First-principles data

| Crystal | Symmetry | Case | Theory | Surface energy σ [J/m²] |
|---|---|---|---|---|
| AgAl5 | P-3m1, #164 | (10-10) face, 5.0 Å thick layer | PET-OMAD-S (machine-learned potential) | 0.93 |
| ScTi2Zn6 | P6/mmm, #191 | (10-10) face, 12.7 Å thick layer | PBEsol | 1.75 |